{"compound": "Co5Pd3", "space_group": "C2/m, #12", "system": "-1.5% [010] uniaxial strain", "method": "MEAM (force field)", "energy relative to the unstrained cell [meV/atom]": 2.265, "uniaxial stress, positive in tension [GPa]": -3.880}
{"compound": "Hf2WMo3N6", "space_group": "P3m1, #156", "system": "ε_biax = -0.75% in the (0001) plane", "method": "PET-OMAD-S (machine-learned potential)", "energy relative to the unstrained cell [meV/atom]": 1.770, "mean in-plane stress, positive in tension [GPa]": -3.821}
{"compound": "Ba3ZrTi2O9", "space_group": "P4/mmm, #123", "system": "[110], [001] shear strain component = +3%", "method": "GGA-PBEsol", "energy relative to the unstrained cell [meV/atom]": 3.977, "shear stress [GPa]": 3.197}
{"compound": "Ge3Si3N8", "space_group": "P-6, #174", "system": "-2% [11-20] uniaxial strain", "method": "GGA-PBEsol", "energy relative to the unstrained cell [meV/atom]": 3.588, "uniaxial stress, positive in tension [GPa]": -4.922}
{"compound": "Sc2O3", "space_group": "R-3c", "system": "-1% uniaxial strain along [0001]", "method": "rigid-ion Morse (force field)", "energy relative to the unstrained cell [meV/atom]": 0.780, "uniaxial stress, positive in tension [GPa]": -2.138}
{"compound": "La2CrO6", "space_group": "I-42m, #121", "system": "(001) biaxial strain, ε∥ = -1.5%, ε⊥ = 0", "method": "GGA-PBE", "energy relative to the unstrained cell [meV/atom]": 5.475, "mean in-plane stress, positive in tension [GPa]": -3.421}
{"compound": "CsCl-type caesium auride", "system": "+2.4% [001] uniaxial strain", "method": "SevenNet-l3i5+D3(BJ) (machine-learned potential)", "energy relative to the unstrained cell [meV/atom]": 1.270, "uniaxial stress, positive in tension [GPa]": 0.443}
{"compound": "CoPtNi2Si4", "space_group": "P21/m", "system": "+0.8% biaxial strain in the (001) plane", "method": "GFN1-xTB (tight binding)", "remark": "doubtful: it relaxed to a cell whose proportions differ from the given one's by over 8%", "energy relative to the unstrained cell [meV/atom]": 0.912, "mean in-plane stress, positive in tension [GPa]": 1.292}
{"compound": "GeSi3", "space_group": "R3m, #160", "system": "ε_biax = -1.2% in the (0001) plane", "method": "GFN1-xTB (tight binding)", "energy relative to the unstrained cell [meV/atom]": 3.621, "mean in-plane stress, positive in tension [GPa]": -2.177}
{"compound": "dibismuth tritelluride", "space_group": "R-3m, #166", "system": "ε_biax = -1.2% in the (0001) plane", "method": "PBE+D3", "energy relative to the unstrained cell [meV/atom]": 2.084, "mean in-plane stress, positive in tension [GPa]": -0.811}
{"compound": "Ta6CN2", "space_group": "P312, #149", "system": "+2.4% [0001] uniaxial strain", "method": "PET-OMAD-S (machine-learned potential)", "energy relative to the unstrained cell [meV/atom]": 7.294, "uniaxial stress, positive in tension [GPa]": 7.143}
{"compound": "TaNb3N4", "space_group": "Pmm2, #25", "system": "ε_biax = -1% in the (001) plane", "method": "PET-OMAD-S (machine-learned potential)", "energy relative to the unstrained cell [meV/atom]": 3.647, "mean in-plane stress, positive in tension [GPa]": -5.638}
{"compound": "Ge3Si5", "space_group": "Amm2, #38", "system": "ε_biax = +3% in the (001) plane", "method": "Tersoff (force field)", "energy relative to the unstrained cell [meV/atom]": 16.70, "mean in-plane stress, positive in tension [GPa]": 4.136}
{"compound": "Ta2Nb4AsP5", "space_group": "Imm2, #44", "system": "(001) biaxial strain, ε∥ = +1.5%, ε⊥ = 0", "method": "GGA-PBEsol", "energy relative to the unstrained cell [meV/atom]": 10.52, "mean in-plane stress, positive in tension [GPa]": 7.164}
{"compound": "Na2BaMgP2O8", "space_group": "P-3, #147", "system": "ε_biax = -2.25% in the (0001) plane", "method": "PET-MAD-S 1.6 (machine-learned potential)", "energy relative to the unstrained cell [meV/atom]": 8.528, "mean in-plane stress, positive in tension [GPa]": -5.221}
{"compound": "Mg4H2O5", "space_group": "P-3m1, #164", "system": "+1.5% axial strain along [1-100] at fixed cross-section", "method": "PET-OMAD-S+D3(BJ) (machine-learned potential)", "energy relative to the unstrained cell [meV/atom]": 1.609, "uniaxial stress, positive in tension [GPa]": 4.028}
{"compound": "AgCuPdSn", "space_group": "Pm, #6", "system": "ε_biax = -2.4% in the (100) plane", "method": "SevenNet-0 (machine-learned potential)", "energy relative to the unstrained cell [meV/atom]": 5.823, "mean in-plane stress, positive in tension [GPa]": -2.263}
{"compound": "HfNi4Sn", "space_group": "F-43m, #216", "system": "ε_biax = -1% in the (001) plane", "method": "PET-OMAD-S (machine-learned potential)", "energy relative to the unstrained cell [meV/atom]": 1.771, "mean in-plane stress, positive in tension [GPa]": -2.169}
{"compound": "InAl2GaO6", "space_group": "R3", "system": "+2% biaxial strain in the (0001) plane", "method": "PBE+D3", "energy relative to the unstrained cell [meV/atom]": 11.03, "mean in-plane stress, positive in tension [GPa]": 8.630}
{"compound": "SrCuSb", "space_group": "P63/mmc, #194", "system": "+1% [0001] uniaxial strain", "method": "PET-MAD-S 1.6 (machine-learned potential)", "energy relative to the unstrained cell [meV/atom]": 0.436, "uniaxial stress, positive in tension [GPa]": 0.582}
{"compound": "YNbCoAu", "space_group": "Amm2, #38", "system": "+1.5% [001] uniaxial strain", "method": "SevenNet-l3i5 (machine-learned potential)", "energy relative to the unstrained cell [meV/atom]": 0.334, "uniaxial stress, positive in tension [GPa]": 0.371}
{"compound": "LiAg3Ir2O6", "space_group": "C2/m, #12", "system": "-1% [010] uniaxial strain", "method": "MACE-MPA-0 (machine-learned potential)", "energy relative to the unstrained cell [meV/atom]": 0.360, "uniaxial stress, positive in tension [GPa]": -0.864}
{"compound": "zinc-blende CdS", "space_group": "F-43m", "system": "+0.75% biaxial strain in the (111) plane", "method": "GGA-PBEsol", "energy relative to the unstrained cell [meV/atom]": 0.646, "mean in-plane stress, positive in tension [GPa]": 0.754}
{"compound": "4H-carborundum", "space_group": "P63mc, #186", "system": "ε_biax = +3% in the (0001) plane", "method": "r²SCAN", "energy relative to the unstrained cell [meV/atom]": 33.58, "mean in-plane stress, positive in tension [GPa]": 16.34}